- HCuOF (P2_1/c), neutral O vacancy defect (Vac_{O}), 32 atoms per supercell, pure elements as reference: DFT (PBEsol) E_f 2.84 eV